Computed values

Calculations on hexagonal LiPd (10-11) grown on cubic LaAlO₃ (110) with r2SCAN+rVV10 yield a minimum distance across the interface d_min of 1.91 Å and an interface dipole (ID) of 0.265 eV.

With r2SCAN+rVV10, we obtain for P4132 Ta3Al2C(110) on P212121 Rb2S5(001) a minimum distance across the interface d_min of 2.23 Å and an interface dipole (ID) of 0.145 eV.

With r2SCAN+rVV10, we obtain for P42/mnm MoO2(100) on R-3m Sr3V2O8(0001), fit 2 a minimum distance across the interface d_min of 2.63 Å and an interface dipole (ID) of 1.56 eV.

Calculations on face-centered cubic Pt (111) grown on orthorhombic LiB₃O₅ (100) with r2SCAN+rVV10 yield a minimum distance across the interface d_min of 2.11 Å and an interface dipole (ID) of 1.77 eV.

With r2SCAN+rVV10, we obtain for tetragonal CuAl₂ (101) grown on stannite-type Cu₂CdSnTe₄ (103) a minimum distance across the interface d_min of 2.50 Å and an interface dipole (ID) of -0.0535 eV.

With r2SCAN+rVV10, we obtain for ζ-Fe2N-type W₂C (101) grown on orthorhombic Pb₃O₄ (110) a minimum distance across the interface d_min of 1.80 Å and an interface dipole (ID) of 0.149 eV.

With r2SCAN+rVV10, we obtain for face-centered cubic Al (110) grown on monoclinic ScAl₃N₄ (010) [wurtzite (11-20)], lattice match 2 a minimum distance across the interface d_min of 1.87 Å and an interface dipole (ID) of 1.53 eV.

Calculations on t-HfO₂ (001) grown on SiO₂ (110) (I-42d) with r2SCAN+rVV10 yield a minimum distance across the interface d_min of 1.65 Å.

Calculations on monoclinic Ni₃Sn₄ (100) grown on tetragonal SrO₂ (001) with r2SCAN+rVV10 yield a minimum distance across the interface d_min of 1.80 Å and an interface dipole (ID) of 0.686 eV.

With r2SCAN+rVV10, we obtain for trigonal Ni₂In₃ (0001) grown on low-BaSi₂O₅ (100) a minimum distance across the interface d_min of 2.29 Å and an interface dipole (ID) of 2.43 eV.

With r2SCAN+rVV10, we obtain for Fm-3m VH2(110) on P-421m AgYTe2(100) a minimum distance across the interface d_min of 2.20 Å and an interface dipole (ID) of -1.50 eV.

With r2SCAN+rVV10, we obtain for C49 ZrSi₂ (010) grown on triclinic CaGe₂O₅ (10-1), lattice match 3 a minimum distance across the interface d_min of 2.07 Å and an interface dipole (ID) of -1.60 eV.

Calculations on cubic ZrRh₃ (111) grown on tetragonal BaCu₂O₂ (100) with r2SCAN+rVV10 yield a minimum distance across the interface d_min of 2.14 Å and an interface dipole (ID) of 2.12 eV.

Calculations on orthorhombic NiSi (001) grown on cubic Mg₃P₂ (110) with r2SCAN+rVV10 yield a minimum distance across the interface d_min of 2.27 Å and an interface dipole (ID) of 0.887 eV.

With r2SCAN+rVV10, we obtain for Fm-3m Al(110) on Fdd2 Sr3As4(010) a minimum distance across the interface d_min of 2.46 Å and an interface dipole (ID) of 1.20 eV.

With r2SCAN+rVV10, we obtain for Pm-3m CoAl(100) on Fm-3m BaO(100), fit 2 a minimum distance across the interface d_min of 1.96 Å and an interface dipole (ID) of 3.19 eV.

Calculations on Fm-3m Co(111) on R3c Ag3AsS3(11-20) with r2SCAN+rVV10 yield a minimum distance across the interface d_min of 2.23 Å and an interface dipole (ID) of 0.648 eV.

Calculations on orthorhombic CuTe (001) grown on TiO₂ (110) (P4₂/mnm) with r2SCAN+rVV10 yield a minimum distance across the interface d_min of 3.16 Å and an interface dipole (ID) of -0.586 eV.

With r2SCAN+rVV10, we obtain for Fddd TiSi2(111) on I4/mmm Sr2TiO4(001) a minimum distance across the interface d_min of 1.72 Å and an interface dipole (ID) of 3.02 eV.

With r2SCAN+rVV10, we obtain for cubic Sc₃InN (110) grown on monoclinic Cu₂GeSe₃ (010) a minimum distance across the interface d_min of 2.56 Å and an interface dipole (ID) of -2.19 eV.

With r2SCAN+rVV10, we obtain for face-centered cubic Au (100) grown on cubic GaN (100) a minimum distance across the interface d_min of 2.13 Å and an interface dipole (ID) of -2.07 eV.

With r2SCAN+rVV10, we obtain for face-centered cubic Al (111) grown on orthorhombic Ag₂SO₄ (001) a minimum distance across the interface d_min of 1.88 Å and an interface dipole (ID) of -0.675 eV.

With r2SCAN+rVV10, we obtain for tetragonal CoPt (001) grown on cubic Mg₃NF₃ (100) a minimum distance across the interface d_min of 2.25 Å and an interface dipole (ID) of 1.60 eV.

With r2SCAN+rVV10, we obtain for face-centered cubic Pd (100) grown on hexagonal InN (11-20), lattice match 4 a minimum distance across the interface d_min of 2.05 Å and an interface dipole (ID) of 0.388 eV.

Calculations on cubic Ca (110) grown on monoclinic ScAl₃N₄ (010) [wurtzite (11-20)] with r2SCAN+rVV10 yield a minimum distance across the interface d_min of 2.19 Å and an interface dipole (ID) of -0.133 eV.

Calculations on Fm-3m TiN(100) on Pna21 BeSiN2(100) with r2SCAN+rVV10 yield a minimum distance across the interface d_min of 1.80 Å and an interface dipole (ID) of -1.68 eV.

With r2SCAN+rVV10, we obtain for body-centered cubic Ta (110) grown on rhombohedral BaTiO₃ (11-20) a minimum distance across the interface d_min of 2.08 Å and an interface dipole (ID) of 1.39 eV.

Calculations on rock-salt NbN (100) grown on hexagonal ZnO (10-10) with r2SCAN+rVV10 yield a minimum distance across the interface d_min of 2.17 Å and an interface dipole (ID) of -1.11 eV.

With r2SCAN+rVV10, we obtain for Cmc21 MoP2(111) on R3m GeTe(11-20) a minimum distance across the interface d_min of 2.38 Å and an interface dipole (ID) of 0.366 eV.

With r2SCAN+rVV10, we obtain for orthorhombic NiGe (001) grown on cubic CdTe (100) a minimum distance across the interface d_min of 2.46 Å and an interface dipole (ID) of -1.02 eV.

With r2SCAN+rVV10, we obtain for tetragonal MoO₂ (101) grown on ferroelectric orthorhombic HfO₂ (210) a minimum distance across the interface d_min of 2.05 Å and an interface dipole (ID) of -0.390 eV.

Calculations on Fm-3m CaO(100) on Fd-3m Si(111), fit 2 with r2SCAN+rVV10 yield a minimum distance across the interface d_min of 1.77 Å.